Q: What does r²SCAN with semicore states give for an O atom (bonded to 3 In at 2.05 to 2.19 Å) in a-InGaZnO (In:Ga:Zn = 10:1:1) (quenched sample no. 6, free of defects) (remark: such values missed their lab check; a learned potential made the glass)?
A: The oxygen-17 quadrupolar coupling C_Q is 3.40 MHz.

Task: estimate the PBEsol on r²SCAN geometries result for the recoil ejection of WCl from the surface of (110) surface of tungsten, initially bare, with 3.5 chlorine atoms added per square nanometer (kick along the outward normal to the group WCl as a whole with ligands that it shared with its neighbours, which has 10 W-W and 2 Cl-W bonds to the surface and whose W lies 1.91 Å below the highest atom, 0.85 nm² cell at 0 K) (remark: the same calculation in r2SCAN missed its lab check on differences between elements' cohesive energies).
Answer: single-point removal energy of neutral WCl with no geometry optimization 12.17 eV

Q: What does ωB97M-V/C-PCM//B3LYP-D4 give for aqueous-phase oxidation by the ClO⁻ anion of the Ge–H bond in SiGe modeled as a GeH2(SiH3)–H cluster (single-step oxidation in 1 M etchant, 3 extra water molecules treated explicitly) (remark: this method missed its lab check)?
A: The Gibbs free energy of the reactant complex relative to the separated reactants at 25 °C is 40.3 kJ/mol, the Gibbs energy of the transition state relative to the separated reactants (Ge-O forms, H-O forms, Ge-H breaks and O-Cl breaks, 25 °C) is 134.1 kJ/mol and the relative free energy of the product complex (PC) at 25 °C, with the sum of the isolated reactants set to zero is -314.4 kJ/mol.

Task: estimate the DFT (r2SCAN) result for GaAlAs2 (P-4m2) with Cd on 3.12% of the Al sites (3.4×10²⁰ cm⁻³) (ordered alloy, periodic array of neutral dopants, at the undoped r2SCAN lattice, no spin-orbit coupling) (remark: the same calculation in HSE06 missed its lab check).
Answer: shift of the absorption edge to higher energy 0.075 eV, hole Drude effective mass 0.524 m_e and unscreened Drude plasma energy 0.949 eV

Q: What does DFT (r2SCAN) give for an O atom (bonded to 2 Ga; to 2 Ga and 1 Zn without the defect; 1.48 Å from the defect) at interstitial H (charge -1; as a hydroxyl; nearest metals Zn at 2.5 Å, Ga at 2.5 Å, Ga at 2.6 Å, Ga at 2.6 Å and Ga at 2.8 Å) in Ga-Zn-O in the amorphous phase (Ga:Zn at. ratio 5:1) (remark: such values missed their lab check; a learned potential made the glass; metals trap two of the electrons)?
A: The oxygen-17 quadrupolar coupling C_Q is -5.26 MHz and the η (EFG) is 0.21.

Task: estimate the ωB97X-D3(BJ) result for the product complex of the gas-phase protolysis MnCp2 + HCl → MnCpCl + CpH (sextet).
Answer: sum of Hirshfeld charges on the atoms of the first reactant 0.27 e and net spin population on the first reactant fragment 4.87

Task: estimate the hybrid DFT (HSE06) result for the (Si_Hf + Zr_Hf) complex in HfO2 (hafnium oxide) (Pca21) (charge -1, spin 1/2, about C1 symmetry, nucleus: Hf with 7 O at 2.11 to 2.25 Å, 3.28 Å from the atom with the most spin) (remark: the electron may be partly the host's own; the isotropic part lacks core polarization).
Answer: principal component of A(¹⁷⁷Hf) with the smallest absolute value 9.85 MHz, principal component of A(¹⁷⁷Hf) with the second-largest magnitude 10.2 MHz and ¹⁷⁷Hf A-tensor eigenvalue of largest magnitude 12.4 MHz

Task: estimate the ωB97M-V//ωB97X-D3(BJ) result for the gas-phase dissociative electron attachment e⁻ + Zr(tBu)(OMe)3 → Zr(OMe)3 + tBu⁻ (remark: not checked against measurements).
Answer: thermochemical reaction threshold ΔE(0 K) 2.74 eV

Task: estimate the r²SCAN+rVV10//rev-vdW-DF2 result for the HI* dissociation step to H* + I* on NiAl(110), Al/Ni termination, 7.5 I per nm² precoverage (in-plane cell area 0.94 nm²) (remark: the same calculation in rev-vdW-DF2 missed its lab check on clean surfaces' barriers; the barrier may be too high, as the path starts above the reactants' lowest state; the layer rearranges into a higher form than its reference, and a lower one may exist).
Answer: transition-state energy relative to the adsorbed reactant 0.67 eV and transition-state energy referenced to the vapour-phase reactant 0.33 eV

Q: What does DFT (r2SCAN) give for In on Ti's site in amorphous Ti38B25N37 (mean over sites) (remark: not checked against measurements; a learned potential made the glass; other atoms move most in some hops; some hops end in hardly any well; only 2 sites gave a value; sites were chosen for an easy hop of the host's atom)?
A: The hopping barrier to a neighbouring vacant Ti site is 0.92 eV.

Q: What does rev-vdW-DF2 give for a 4-atom Mg cluster on clean beta-phase Si3N4(0001) (without surface reaction) (remark: the same calculation in r2SCAN+rVV10 missed its lab check; an atom lies within the surface; the surface is metastable, as it has a lower form)?
A: The energy difference between heaped or upright and flat-lying structures (former minus latter) is 1.78 eV.

Q: What does ωB97M-V//ωB97X-D3(BJ) give for the gas-phase protolysis Rh(EtCp)(cod) + N2H4 → Rh(NH2NH)(cod) + EtCpH (EtCpH: 1-ethylcyclopentadiene, cod: 1,5-cyclooctadiene)?
A: The Eckart tunnelling correction κ for the highest-energy TS at 100 °C is 1, the Eckart tunnelling correction κ for the highest-energy TS at 200 °C is 1, the Eckart tunnelling correction κ for the highest-energy TS at 300 °C is 1 and the Eckart tunnelling correction κ for the highest-energy TS at 400 °C is 1.

Task: estimate the r²SCAN+rVV10 result for the band of the Hf-O stretch of OH bonded to Hf (mixed with the motion of the slab's own bonds; 3 modes per cell) at the reacting site before the step O-H* + O-Hf(OH)3* → (O)2Hf(OH)2* + H2O (earlier: HfCl4 binds at O-H and loses Cl as HCl, then H2O replaces the grafted group's Cl with OH, releasing HCl (three times)) on hydroxylated α-Al2O3(0001), with 15.3 bridging OH per nm² (1.4 nm² cell).
Answer: avg. bond length (stretching bonds) 1.998 Å and Cartesian force constant of the bonded pair projected onto the bond axis 16.1 eV/Å²

Q: What does DD-r²SCAN + one-dimensional multiphonon theory with HSE06 coupling give for Ti_Hf in hafnon (hafnium silicate) (N↑ − N↓ equivalent to 1 μB at q = +1 and 0 μB at q = 0) (remark: the carrier changes its orbital on the way; from an extrapolated curve; such values missed their lab check badly, and real capture can be far faster)?
A: The direct NMP hole capture cross section, 300 K, charge state 0 is 1.8e-15 cm².

Q: What does ωB97X-D3(BJ) give for gaseous Ti(NHMe)(NMe2)3⁺ (doublet, cation of: tris(dimethylamido)(methylamido)titanium)?
A: The zero-point vibrational energy (ZPVE) is 8.188 eV.

Q: What does DFT (LDA) give for perovskite CaTiO3 with 1 C for Ti in 8 formula units (stress-free, space group P1, pseudocubic axes a ≤ b ≤ c, single domain at 0 K and fixed strain) (remark: the same calculation in r2SCAN+rVV10 missed its lab check; the cell is polar, so this may be a frozen ferroelectric's response; r2SCAN+rVV10 overestimates undoped CaTiO3's permittivity)?
A: The ⟨ε_s⟩ is 75.7, the total (electronic + ionic) dielectric constant along a is 59.0, the b-axis static dielectric constant is 73.3 and the static k value in the c direction is 94.8.